formula, symmetry, case, theory, remark, enthalpy of formation [eV/atom], expt.
AgHg2AlS4, I-42m, -, rSCAN, doubtful: it includes the strain energy of another functional's geometry, -0.60, -
Hg3ZnSTe3, R3m, -, LDA, -, -0.19, -
Co3Pd2Fe3, P3m1, -, r2SCAN, doubtful: it includes the strain energy of another functional's geometry, 0.09, -
AISe (AgInSe2), Amm2, -, r2SCAN, -, -0.45, AgInSe2 (I-42d): formation enthalpy = -241.8 kJ/mol
Ir8Si, I4/mmm, -, PBEsol, -, -0.01, -
cadmium germanium nitride (CdGeN2), R-3m, -, LDA, doubtful: it includes the strain energy of another functional's geometry, 0.67, -
Ag6SeO6, R-3, -, SevenNet-0 (machine-learned potential), doubtful: it relaxed to a cell whose proportions differ from the given one's by over 8%, -0.25, -
Pd2AuTe6, P-31m, "33% unlike-species pairs, P-31m ordering", SevenNet-l3i5 (machine-learned potential), -, -0.26, -
nickel monoaluminide (NiAl), Pmmn, -, r2SCAN-L, doubtful: it includes the strain energy of another functional's geometry, -0.60, NiAl (Pm-3m): formation enthalpy = -118.5 kJ/mol (298 K)
YCuTe2, C2/m, -, LDA, doubtful: it includes the strain energy of another functional's geometry, -0.88, -
Hf2Zr2CrN5, Immm, ferromagnetic order, HSE06, doubtful: it includes the strain energy of another functional's geometry, -1.55, -
CdZrSi2O7, C2, -, RPA@r2SCAN, -, -2.93, -
LiAgScAlSe4, Aem2, -, PET-MAD-S 1.6 (machine-learned potential), -, -1.14, -
Ti3Fe2Pt, P4/mmm, -, PET-OMat-S (machine-learned potential), -, -0.55, -
TaMo3S8, Imm2, -, HSE06+D3(BJ), doubtful: it includes the strain energy of another functional's geometry, -1.10, -
Ba2Ca2SbBiS, I4mm, -, LDA, doubtful: it includes the strain energy of another functional's geometry, -1.41, -
Hf4MoCN4, I4mm, -, r2SCAN, -, -1.52, -
La2YSbAs, Pmc21, -, PBEsol, -, -1.15, -
TiPt4Al3, P4/mmm, -, r2SCAN, -, -1.01, -
MgCd2SnO4, Imm2, -, LDA, doubtful: it includes the strain energy of another functional's geometry, -1.44, -
SrLaRu2Ge2, P4mm, -, MACE-MPA-0 (machine-learned potential), -, -0.59, -
Pd2CuSn4, C2/m, -, r2SCAN, -, -0.23, -
Nb4CoNi3Ge4, I-42m, -, r2SCAN, -, -0.46, -
Ti3Pt3GeSi2, Imm2, -, PBEsol, -, -0.96, -